Simulation summary

Ag2BeGeO4 (I-4, No. 82) by r²SCAN -> ΔHf -1.48 eV/atom
Al8Fe2La (Pbam, No. 55) by r²SCAN -> mass per unit volume 4.24 g/cc, formation energy with respect to competing phases -27 meV/atom, cohesive energy per atom 4.17 eV/atom, total DOS at the Fermi energy 0.25 per eV per atom
PdPS (Pbcn), gap: HSE06, wavelength: 1550, thickness: 500 by r2SCAN with independent particles and HSE06's gap, at long wavelengths -> n(0) (IPA) 3.296, IPA birefringence Δn(0) in the static limit 0.647
BaO4Sr3 (1 1 0) (Pm-3m, No. 221) by r²SCAN -> γ_surf 0.76 J/m^2
CuP3Sr2Zn2 (P6_3/mmc, No. 194) by DD-r2SCANH with spin-orbit coupling -> minimum direct energy gap less the fundamental gap with the dielectric-dependent hybrid DD-r²SCANH 0.21 eV
Na2Ga2GeS6 (Fdd2) by perturbation theory (r2SCAN) -> high-frequency dielectric constant used as input to AMSET 4.3
CoCrSi2 (P2_1, No. 4) by r²SCAN -> average volume per atom 11.3 A^3/atom
dibismuth tritelluride (C2/m, No. 12) by HSE -> computed Eg^dir 0.68 eV [experiment: Bi2Te3 (R-3m): smallest direct gap = 0.18 eV]
Ruddlesden–Popper Ba3O7Sn2 by r2SCANh -> computed Eg^dir 3.88 eV, computed E_gap with SO coupling 3.55 eV, mass per unit volume 6.87 g/cc, formation energy with respect to competing phases -1 meV/atom
Al2GeO5 (I4_1/amd, No. 141) by r²SCAN -> total magnetic moment per atom 0.00 Bohr magnetons per atom
Ba2Ti6O13 (C2/m) by r2SCAN+U -> average volume per atom 12.8 A^3/atom
rubidium hexafluoroantimonate (R-3, No. 148) by an optimally tuned hybrid with spin-orbit coupling -> computed Eg 11.06 eV